Computed values

Formula	Space group	Case	Method	Remark	Result
HfZrC2	R-3m	neutral zirconium on the hafnium site, supercell of 28 atoms	PBE+rVV10L	-	near-Fermi-level density of states (DOS, window half-width ≈ 0.4 eV) 0.154 states/eV per atom
SnGeSi2O8	C2	antimony-for-germanium substitution, substituted fraction x = 1/4	r²SCAN+rVV10	-	M_tot per cell 1 Bohr magnetons; largest local spin magnetic moment μ_spin 0.206 Bohr magnetons
TiMo3N4	P-6m2	-	GGA-PBEsol	-	ΔEf -0.89 eV/atom
NiAs-type CrSe	P63/mmc	(10-10) surface, slab thickness = 6.5 Å	GGA-PBE	not the ground state	near-Fermi-level density of states (DOS, window half-width ≈ 0.2 eV) 0.377 states/eV per atom; electron spin polarization in an energy window around EF 77.02 %; largest local spin magnetic moment μ_spin 3.684 Bohr magnetons